DFT results

Compound, Space group, Functional, Remark, Formation energy [eV atom⁻¹]
SnSi₂ (tin silicide), Cm, r2SCAN, doubtful: it includes the strain energy of another functional's geometry, 0.14
Ga₃Bi₃Al₂O₁₂ (gallium bismuth aluminum oxide), R3, PBE, -, -1.80